First-principles data

formula  system  method  remark  result
bare Ir(111)  C atom (bonded to 3 H and C; one of 3 alike) of intact adsorbed dicobalt hexacarbonyl tert-butylacetylene, coverage 0.63 per nm²  r²SCAN+rVV10  partly dissociated, with a bond stretched by over 18%; at best metastable, as a reacted form is lower  shortest C–H bond length 1.09 angstrom; maximum C–H bond length 1.10 angstrom; internuclear distance of the carbon-carbon bond 1.53 angstrom; vertical offset Δz from the highest non-H atom of the pre-adsorption surface 3.2 angstrom
amorphous Ta2O5 with 4.7 OH per nm²  C atom (in C9H17N2Zr; bonded to 3 H and N; one of 4 alike) of the adsorbed product of the step O-H* + ZrCp(NMe2)3 → O-Zr(C5H5)(NMe2)2* + HNMe2, coverage 0.79 per nm²  r²SCAN+rVV10  one small patch, and a learned potential made the glass; the surface is metastable, as it has a lower form; the product may have lower forms  shortest C–H bond length 1.09 angstrom; maximum C–H bond length 1.10 angstrom; C–N bond length 1.44 angstrom; vertical offset Δz from the highest non-H atom of the pre-adsorption surface 3.9 angstrom
Ru(0001), with a full layer of H in fcc hollows  C atom (in C12H33HfN4, which has no bond to the surface; bonded to 3 H and N; C-N 1.46 Å) of reacted Hf(NEtMe)4 (turned into C12H33HfN4 (with H from the slab, with no bond to the surface)), coverage 0.63 per nm²  r²SCAN+rVV10  other products may be lower  shortest C–H bond length 1.09 angstrom; maximum C–H bond length 1.10 angstrom; vertical offset Δz from the highest non-H atom of the pre-adsorption surface 4.1 angstrom
bare NiSi(010), in the setting Pnma, whose b is the shortest axis  C atom (in C2H6N; bonded to 3 H and N; one of 2 alike) of reacted Sn(NMe2)4 (split into C6H18N3Sn (on Ni and Si) and C2H6N (on Si)), coverage 0.44 per nm²  r²SCAN+rVV10  the thin slab distorts; the surface is metastable, as it has a lower form; other products may be lower  shortest C–H bond length 1.09 angstrom; maximum C–H bond length 1.10 angstrom; C–N bond length 1.47 angstrom; vertical offset Δz from the highest non-H atom of the pre-adsorption surface 2.8 angstrom
hydroxylated hexagonal La2O3(0001) (10.0 OH/nm²)  C atom (in CH3AlCl; bonded to 3 H and Al) of the adsorbed product of the step O-H* + AlMe2Cl → O-AlMeCl* + CH4, adsorbed at an areal density of 0.83/nm²  r²SCAN+rVV10  one of several forms of this termination; the surface is metastable, as it has a lower form; the product may have lower forms  shortest C–H bond length 1.09 angstrom; maximum C–H bond length 1.10 angstrom; C–Al bond length 1.97 angstrom; vertical offset Δz from the highest non-H atom of the pre-adsorption surface 2.3 angstrom
bare β-Si3N4(0001)  C atom (bonded to 3 H and C; 1.9 Å above the adsorbate-free surface's top heavy atom; one of 2 alike) of intact adsorbed SiH3(NiPr2), coverage 0.67 per nm²  r²SCAN+rVV10  the surface is metastable, as it has a lower form; at best metastable, as a reacted form is lower  shortest C–H bond length 1.09 angstrom; maximum C–H bond length 1.12 angstrom; internuclear distance of the carbon-carbon bond 1.53 angstrom
hydroxylated α-Al2O3(0001) surface with 15.3 bridging OH groups per nm²  C atom (in a molecule with no bond to the surface; bonded to 2 H, N and C; one of 2 alike) of intact adsorbed SiMe3(NEt2), adsorbed at an areal density of 0.73/nm²  r²SCAN+rVV10  -  shortest C–H bond length 1.09 angstrom; maximum C–H bond length 1.10 angstrom; C–N bond length 1.47 angstrom; internuclear distance of the carbon-carbon bond 1.53 angstrom; vertical offset Δz from the highest non-H atom of the pre-adsorption surface 2.9 angstrom
uncovered (110) face of tantalum  C atom (bonded to 2 H, C and S) of intact adsorbed EtSH, adsorbed at an areal density of 0.81/nm²  r²SCAN+rVV10  at best metastable, as a reacted form is lower  shortest C–H bond length 1.09 angstrom; maximum C–H bond length 1.10 angstrom; internuclear distance of the carbon-carbon bond 1.51 angstrom; C–S bond length 1.85 angstrom; vertical offset Δz from the highest non-H atom of the pre-adsorption surface 3.4 angstrom
hydroxylated bixbyite Y2O3(111), with 3.1 bridging OH per nm²  C atom (in C2H5Zn; bonded to 3 H and C) of the adsorbed product of the step O-H* + ZnEt2 → O-ZnEt* + C2H6, coverage 0.52 per nm²  r²SCAN+rVV10  the product may have lower forms  shortest C–H bond length 1.09 angstrom; maximum C–H bond length 1.10 angstrom; internuclear distance of the carbon-carbon bond 1.53 angstrom; vertical offset Δz from the highest non-H atom of the pre-adsorption surface 2.8 angstrom
Si(100)-(2×1) with the dangling bond of every dimer atom saturated by one F  C atom (bonded to 3 H and Al; C-Al 1.97 Å; one of 2 alike) of intact adsorbed AlMe3, adsorbed at an areal density of 0.85/nm²  r²SCAN+rVV10  at best metastable, as a reacted form is lower  shortest C–H bond length 1.09 angstrom; maximum C–H bond length 1.10 angstrom; vertical offset Δz from the highest non-H atom of the pre-adsorption surface 0.6 angstrom
uncovered (110) face of molybdenum  C atom (bonded to 3 H, and to 2 Mo of the surface) of intact adsorbed AlHMe2, adsorbed at an areal density of 0.89/nm²  r²SCAN+rVV10  partly dissociated, with a bond stretched by over 18%; at best metastable, as a reacted form is lower  shortest C–H bond length 1.10 angstrom; maximum C–H bond length 1.14 angstrom; shortest C–Mo bond length to the surface 2.33 angstrom; C-Mo bond length to surface (max) 2.54 angstrom; vertical offset Δz from the highest non-H atom of the pre-adsorption surface 2.1 angstrom
Ge(100)-(2×1), with one H on each dimer atom  C atom (in C4H13N2Si; bonded to 3 H and N; one of 4 alike) of the adsorbed product of the step Ge-H* + SiH(NMe2)3 → Ge-SiH(NMe2)2* + HNMe2, coverage 0.78 per nm²  r²SCAN+rVV10  the product may have lower forms  shortest C–H bond length 1.09 angstrom; maximum C–H bond length 1.10 angstrom; C–N bond length 1.45 angstrom; vertical offset Δz from the highest non-H atom of the pre-adsorption surface 2.0 angstrom
bare C54-TiSi2(001)  C atom (in C6H18HfN3; bonded to 3 H and N; C-N 1.47 Å; one of 5 alike) of reacted HfCp(NMe2)3 (split into C6H18HfN3 (on Si and Ti) and C5H5 (on Ti)), coverage 0.64 per nm²  r²SCAN+rVV10  the thin slab distorts; the surface is metastable, as it has a lower form; other products may be lower  shortest C–H bond length 1.09 angstrom; maximum C–H bond length 1.10 angstrom; vertical offset Δz from the highest non-H atom of the pre-adsorption surface 2.9 angstrom
hydroxylated (0001) slab of wurtzite ZnO (bridging OH: 5.6 nm⁻²)  C atom (in C2H5; bonded to 2 H and C, and to Zn of the surface) of reacted AlEt3 (split into C4H10Al (on O) and C2H5 (on Zn)), adsorbed at an areal density of 0.92/nm²  r²SCAN+rVV10  the slab has an unscreened polarization field; other products may be lower  shortest C–H bond length 1.09 angstrom; maximum C–H bond length 1.10 angstrom; internuclear distance of the carbon-carbon bond 1.53 angstrom; C–Zn bond length to the surface 2.00 angstrom; vertical offset Δz from the highest non-H atom of the pre-adsorption surface 0.9 angstrom
bare, unpassivated (-111) surface of the monoclinic polymorph of ZrO2  C atom (bonded to 3 H and C; 1.9 Å above the adsorbate-free surface's top heavy atom; one of 2 alike) of intact adsorbed AlEt3, adsorbed at an areal density of 0.75/nm²  r²SCAN+rVV10  -  shortest C–H bond length 1.09 angstrom; maximum C–H bond length 1.10 angstrom; internuclear distance of the carbon-carbon bond 1.54 angstrom
AlN(10-10), with one NH2 on each top Al and one H on each top N  C atom (bonded to 3 H and N; one of 8 alike) of intact adsorbed Hf(NMe2)4, coverage 1.08 per nm²  r²SCAN+rVV10  -  shortest C–H bond length 1.09 angstrom; maximum C–H bond length 1.10 angstrom; C–N bond length 1.45 angstrom; vertical offset Δz from the highest non-H atom of the pre-adsorption surface 3.4 angstrom